Calculated properties

Q: What does r2SCAN+D3(BJ) give for the (100) facet of LaPt3Sb (I4mm) (8.3 Å thick layer)?
A: The specific surface energy is 1.35 J m⁻².

Q: What does HISS give for the (001) facet of Sc2MoO6 (P4_2/mnm) (4.6 Å thick layer) (remark: doubtful: it includes the strain energy of another functional's geometry)?
A: The specific surface energy is 1.78 J m⁻².

Q: What does MACE-MPA-0 (machine-learned potential) give for the (001) facet of Ir3Co4 (P-1) (11.6 Å thick layer)?
A: The specific surface energy is 2.40 J m⁻².

Q: What does PBEsol give for the (100) surface of Bi2Se3 (P21/m) (14.4 Å film)?
A: The specific surface energy is 0.14 J m⁻².

Task: estimate the HSE06 result for the (11-20) surface of Sc4Ir2Si (R-3m) (11.3 Å film) (remark: doubtful: it includes the strain energy of another functional's geometry).
Answer: specific surface energy 1.46 J m⁻²

Q: What does r²SCAN give for the (110) facet of Co3Pt2Al (P4/mmm) (7.6 Å thick layer)?
A: The specific surface energy is 1.98 J m⁻².

Task: estimate the vdW-DF result for the (010) facet of In4AlAsSb4 (Imm2) (9.0 Å thick layer) (remark: doubtful: it includes the strain energy of another functional's geometry).
Answer: specific surface energy 0.43 J m⁻²

Task: estimate the PBEsol result for the (001) facet of Zn2WO4 (C2/c) (8.7 Å thick layer) (remark: doubtful: the cells may differ in a second way, such as a distortion that only some of them made, so their differences needn't come from the stated change).
Answer: specific surface energy 0.82 J m⁻²

Q: What does PBEsol give for the (010) surface of YbPd2Si (Pnma) (6.9 Å film)?
A: The specific surface energy is 1.68 J m⁻².

Task: estimate the r²SCAN result for the (100) facet of NbCu2 (I4/mmm) (4.1 Å thick layer).
Answer: specific surface energy 2.22 J m⁻²

Task: estimate the MACE-MPA-0 (machine-learned potential) result for the (100) facet of RbLiWO4 (I-4) (8.6 Å thick layer).
Answer: specific surface energy 0.38 J m⁻²

Task: estimate the GAM result for the (101) facet of Zr4CoAg (P4/mcc) (4.1 Å thick layer) (remark: doubtful: it includes the strain energy of another functional's geometry).
Answer: specific surface energy 1.92 J m⁻²